First-principles data

## the aqueous equilibrium [FeCl2(H2O)4] ⇌ [FeCl2(OH)(H2O)2]⁻ + H2O + H⁺
ωB97M-V/SMD//B3LYP-D4 with 12 explicit outer waters results
remark: this method missed its lab check; the method's mean absolute error on like measurements is 1.6 log units
negative base-10 logarithm of the acid dissociation constant at 25 °C: 10.7
standard molar Gibbs energy of reaction at 25 °C: 61.0 kJ mol⁻¹

## dissociation of [Pt(CH3N5)(OH)(H2O)2]⁺ into [Pt(CH2N5)(OH)(H2O)2] and H⁺ in aqueous solution, ligand, in any protonation state: 5-aminotetrazolate
DLPNO-CCSD(T)/CBS//B3LYP-D4 plus ωB97M-V/SMD solvation with no outer waters and a literature proton hydration energy results
remark: the same calculation in ωB97M-V/SMD missed its lab check; the method's mean absolute error on like measurements is 4.4 log units
negative base-10 logarithm of the acid dissociation constant at 25 °C: 2.6

## aqueous acid–base equilibrium [Sn(C2H3O2)(OH)3(H2O)2] ⇌ H⁺ + [Sn(C2H3O2)(OH)4(H2O)]⁻, ligand, in any protonation state: acetate
ωB97M-V/SMD//B3LYP-D4 with 12 explicit outer waters plus a DLPNO-CCSD(T) correction found without them results
remark: the same calculation in ωB97M-V/SMD missed its lab check; the method's mean absolute error on like measurements is 1.9 log units
negative base-10 logarithm of the acid dissociation constant at 25 °C: 5.0

## acid ionization of [Hg(C2O4)(H2O)3] to [Hg(C2O4)(OH)(H2O)]⁻ and H⁺ with loss of H2O in aqueous solution, ligand, in any protonation state: oxalate
ωB97M-V/SMD//B3LYP-D4 with no outer waters and a literature proton hydration energy results
remark: this method missed its lab check; the method's mean absolute error on like measurements is 4.1 log units
negative base-10 logarithm of the acid dissociation constant at 25 °C: 0.2
standard molar Gibbs energy of reaction at 25 °C: 1.3 kJ mol⁻¹

## the aqueous equilibrium [Mn(C3H2O4)(H2O)4] ⇌ [Mn(C3H2O4)(OH)(H2O)3]⁻ + H⁺, ligand, in any protonation state: malonate
LC-ωPBE-D3(BJ)/SMD//B3LYP-D4 with no outer waters and a literature proton hydration energy results
remark: the same calculation in ωB97M-V/SMD missed its lab check; the method's mean absolute error on like measurements is 4.1 log units
negative base-10 logarithm of the acid dissociation constant at 25 °C: 16.7

## the aqueous equilibrium [Au(C2O4)(H2O)2]⁺ ⇌ [Au(C2O4)(OH)(H2O)] + H⁺, ligand, in any protonation state: oxalate
ωB97M-V/C-PCM//B3LYP-D4 with no outer waters and a literature proton hydration energy results
remark: the same calculation in ωB97M-V/SMD missed its lab check
negative base-10 logarithm of the acid dissociation constant at 25 °C: -15.0

## acid ionization of [Mg(C4H4O6)(H2O)5] to [Mg(C4H3O6)(H2O)4]⁻ and H⁺ with loss of H2O in aqueous solution, ligand, in any protonation state: L-tartrate
PBE0-D3(BJ)/SMD//B3LYP-D4 with no outer waters and a literature proton hydration energy results
remark: the same calculation in ωB97M-V/SMD missed its lab check; the method's mean absolute error on like measurements is 4.1 log units
negative base-10 logarithm of the acid dissociation constant at 25 °C: 16.6

## the aqueous equilibrium [Pt(C2O4)(H2O)2] ⇌ [Pt(C2O4)(OH)(H2O)]⁻ + H⁺, ligand, in any protonation state: oxalate
ωB97M-V/C-PCM//B3LYP-D4 with no outer waters and a literature proton hydration energy results
remark: the same calculation in ωB97M-V/SMD missed its lab check
negative base-10 logarithm of the acid dissociation constant at 25 °C: 1.5

## dissociation of [Mn(C2H7O7P2)(H2O)4]⁺ into [Mn(C2H6O7P2)(H2O)4] and H⁺ in aqueous solution, ligand, in any protonation state: 1-hydroxyethane-1,1-diphosphonate
ωB97M-V/SMD//B3LYP-D4 with 12 explicit outer waters results
remark: this method missed its lab check; the method's mean absolute error on like measurements is 1.6 log units; a species often fell apart among outer waters
negative base-10 logarithm of the acid dissociation constant at 25 °C: 0.2
standard molar Gibbs energy of reaction at 25 °C: 0.9 kJ mol⁻¹

## the aqueous equilibrium [Ce(C2H6O7P2)(H2O)7]²⁺ ⇌ [Ce(C2H6O7P2)(OH)(H2O)5]⁺ + H2O + H⁺, ligand, in any protonation state: 1-hydroxyethane-1,1-diphosphonate
ωB97M-V/SMD//B3LYP-D4 with 12 explicit outer waters results
remark: this method missed its lab check; the method's mean absolute error on like measurements is 1.6 log units
negative base-10 logarithm of the acid dissociation constant at 25 °C: 3.4
standard molar Gibbs energy of reaction at 25 °C: 19.2 kJ mol⁻¹

## reaction [Ni(C3H4N2)2(H2O)4]²⁺ ⇌ [Ni(C3H4N2)2(OH)(H2O)3]⁺ + H⁺ in aqueous solution, ligand, in any protonation state: pyrazole
PBE0-D3(BJ)/SMD//B3LYP-D4 with no outer waters and a literature proton hydration energy results
remark: the same calculation in ωB97M-V/SMD missed its lab check; the method's mean absolute error on like measurements is 4.1 log units
negative base-10 logarithm of the acid dissociation constant at 25 °C: 10.5

## reaction [Hf(C6H6O7)(H2O)5]²⁺ ⇌ [Hf(C6H5O7)(H2O)5]⁺ + H⁺ in aqueous solution, ligand, in any protonation state: citrate
ωB97M-V/SMD//B3LYP-D4 with no outer waters and a literature proton hydration energy results
remark: this method missed its lab check; the method's mean absolute error on like measurements is 4.1 log units
negative base-10 logarithm of the acid dissociation constant at 25 °C: -4.1
standard molar Gibbs energy of reaction at 25 °C: -23.2 kJ mol⁻¹

## aqueous equilibrium [Zn(C10H12N2O8)]²⁻ + H2O ⇌ [Zn(C10H12N2O8)(OH)]³⁻ + H⁺, ligand, in any protonation state: ethylenediaminetetraacetate
ωB97M-V/SMD//B3LYP-D4 with 12 explicit outer waters results
remark: this method missed its lab check; the method's mean absolute error on like measurements is 1.6 log units
negative base-10 logarithm of the acid dissociation constant at 25 °C: 12.4
standard molar Gibbs energy of reaction at 25 °C: 70.8 kJ mol⁻¹

## aqueous speciation reaction [Ca(C2H6O7P2)(H2O)5] + H2O = [Ca(C2H5O7P2)(H2O)6]^- + H^+, ligand, in any protonation state: 1-hydroxyethane-1,1-diphosphonate
ωB97M-V/SMD//B3LYP-D4 with 12 explicit outer waters results
remark: this method missed its lab check; the method's mean absolute error on like measurements is 1.6 log units
negative base-10 logarithm of the acid dissociation constant at 25 °C: 5.7
standard molar Gibbs energy of reaction at 25 °C: 32.3 kJ mol⁻¹

## the aqueous equilibrium [Sr(C2H3O2)(H2O)8]⁺ ⇌ [Sr(C2H3O2)(OH)(H2O)6] + H2O + H⁺, ligand, in any protonation state: acetate
ωB97M-V/C-PCM//B3LYP-D4 with no outer waters and a literature proton hydration energy results
remark: the same calculation in ωB97M-V/SMD missed its lab check
negative base-10 logarithm of the acid dissociation constant at 25 °C: 15.5

## formation of [Sb(O2)(OH)5]²⁻(aq) and H⁺(aq) from [Sb(HO2)(OH)5]⁻(aq), ligand, in any protonation state: peroxide
ωB97M-V/C-PCM//B3LYP-D4 with no outer waters and a literature proton hydration energy results
remark: the same calculation in ωB97M-V/SMD missed its lab check
negative base-10 logarithm of the acid dissociation constant at 25 °C: 22.7

## dissociation of [Pd(C5H7O2)(H2O)2]⁺ into [Pd(C5H7O2)(OH)(H2O)] and H⁺ in aqueous solution, ligand, in any protonation state: acetylacetonate
DLPNO-CCSD(T)/CBS//B3LYP-D4 plus ωB97M-V/SMD solvation with no outer waters and a literature proton hydration energy results
remark: the same calculation in ωB97M-V/SMD missed its lab check; the method's mean absolute error on like measurements is 4.4 log units; a structure keeps a stray imaginary mode
negative base-10 logarithm of the acid dissociation constant at 25 °C: 4.9

## aqueous equilibrium [Cu(C10H13N2O8)(H2O)]²⁻ ⇌ [Cu(C10H12N2O8)(H2O)]³⁻ + H⁺, ligand, in any protonation state: ethylenediaminetetraacetate
r2SCAN-D4/SMD//B3LYP-D4 with 12 explicit outer waters results
remark: the same calculation in ωB97M-V/SMD missed its lab check; the method's mean absolute error on like measurements is 2.6 log units
negative base-10 logarithm of the acid dissociation constant at 25 °C: 9.8

## aqueous acid–base equilibrium [Ni(CH2N5)2(H2O)4] ⇌ H⁺ + [Ni(CH2N5)2(OH)(H2O)3]⁻, ligand, in any protonation state: 5-aminotetrazolate
PBE0-D3(BJ)/SMD//B3LYP-D4 with no outer waters and a literature proton hydration energy results
remark: the same calculation in ωB97M-V/SMD missed its lab check; the method's mean absolute error on like measurements is 4.1 log units; a species may have a lower form
negative base-10 logarithm of the acid dissociation constant at 25 °C: 15.2

## aqueous acid–base equilibrium [Cu(CH2N5)2(H2O)3] ⇌ H⁺ + [Cu(CH2N5)2(OH)(H2O)2]⁻, ligand, in any protonation state: 5-aminotetrazolate
r2SCAN-D4/SMD//B3LYP-D4 with no outer waters and a literature proton hydration energy results
remark: the same calculation in ωB97M-V/SMD missed its lab check; the method's mean absolute error on like measurements is 4.0 log units
negative base-10 logarithm of the acid dissociation constant at 25 °C: 6.8

## the aqueous equilibrium [Sr(C2H5O7P2)(H2O)7]⁻ ⇌ [Sr(C2H4O7P2)(H2O)5]²⁻ + 2 H2O + H⁺, ligand, in any protonation state: 1-hydroxyethane-1,1-diphosphonate
ωB97M-V/C-PCM//B3LYP-D4 with no outer waters and a literature proton hydration energy results
remark: the same calculation in ωB97M-V/SMD missed its lab check
negative base-10 logarithm of the acid dissociation constant at 25 °C: 17.3

## dissociation of [As(C6H4O2)(OH)4]⁻ in water into [AsO3(C6H5O2)]²⁻, H2O and H⁺, ligand, in any protonation state: catecholate
r2SCAN-D4/SMD//B3LYP-D4 with no outer waters and a literature proton hydration energy results
remark: the same calculation in ωB97M-V/SMD missed its lab check; the method's mean absolute error on like measurements is 4.0 log units
negative base-10 logarithm of the acid dissociation constant at 25 °C: 14.2

## reaction [Co(CH2N5)(H2O)5]²⁺ ⇌ [Co(CH2N5)(OH)(H2O)4]⁺ + H⁺ in aqueous solution, ligand, in any protonation state: 5-aminotetrazolate
PBE0-D3(BJ)/SMD//B3LYP-D4 with no outer waters and a literature proton hydration energy results
remark: the same calculation in ωB97M-V/SMD missed its lab check; the method's mean absolute error on like measurements is 4.1 log units; a ligand is largely a radical, so the oxidation state is only formal; a structure keeps a stray imaginary mode
negative base-10 logarithm of the acid dissociation constant at 25 °C: 11.1

## [V(NH3)(H2O)5]3+ = [V(NH3)(OH)(H2O)4]2+ + H+ (aqueous)
ωB97M-V/SMD//B3LYP-D4 with no outer waters and a literature proton hydration energy results
remark: this method missed its lab check; the method's mean absolute error on like measurements is 4.1 log units
negative base-10 logarithm of the acid dissociation constant at 25 °C: -7.2
standard molar Gibbs energy of reaction at 25 °C: -41.2 kJ mol⁻¹